Calculated properties

Ti2CN (#2), P(C) defect (site 1 of 2), 1/6 substitution by HSE12s -> density of states within about 0.4 eV of the Fermi energy 0.267 states/eV per atom
Ba3CaRu2O8Cl (Cm), middle pair by r2SCAN -> density of states within about 0.4 eV of the Fermi energy 0.576 states/eV per atom
Fe2Al (#164), (0001) facet, 12.7 Å thick film by v2-sregTM -> WF 3.98 eV
Ga2TeSe (P63mc), sheet, 1 layer by r2SCAN -> m_e* 0.17 m0
ordered Cd0.4Zn0.6S0.4Te0.6 (#8), Ga(Cd) defect (next to 4 Te), 1/6 substitution by r2SCAN (remark: doubtful: the moment doesn't fit the electron count, so bands are partly filled on this k-mesh) -> net spin magnetic moment per cell 0.778 μ_B, largest on-site spin moment 0.174 μ_B
ordered Ta0.5Nb0.5Mo (#47) by HSE06 -> density of states within about 0.4 eV of the Fermi energy 0.617 states/eV per atom
MgPd5Ag4 (#123), (110) facet, 4.5 Å thick film by HISS -> density of states within about 0.2 eV of the Fermi energy 0.172 states/eV per atom
Nb6Zn7 (R-3m), In substituting for Zn (6-fold site), 1 in 28 by r²SCAN+D3(BJ)+SOC -> density of states within about 0.4 eV of the Fermi energy 0.583 states/eV per atom
RuIr8 (#139), (110) facet, 5.7 Å thick film by r2SCAN -> WF 5.37 eV
NiAu2 (I4/mmm), (110) surface, 8.0 Å film by PBEsol -> WF 5.30 eV
Sc2Ru3Al (#65), (010) facet, 13.1 Å thick film by vdW-DF3-opt2 -> surface energy 2.12 J m⁻²
BaRhCu2 (R-3m), (11-20) surface, 8.5 Å film by PBEsol -> WF 3.44 eV
Ta3TiV2C6 (#156), neutral Va(Ta) defect (site 3 of 3), supercell size: 48 atoms, reference: pure elements by HSE06 (remark: doubtful: it includes the strain energy of another functional's geometry) -> defect formation enthalpy ΔH_f 4.33 eV
VMo2S4 (#2), Ti(V) defect, 1/4 substitution by HSE06 -> net spin magnetic moment per cell 1 μ_B, largest on-site spin moment 2.459 μ_B
CuTeSeCl (#14), sheet, layer number N = 1 by r²SCAN+D3(BJ) -> m_e* 1.46 m0
Al5As3Se3 (#6), neutral As(i) defect, supercell size: 33 atoms, reference: pure elements by PBEsol -> defect formation enthalpy ΔH_f 1.82 eV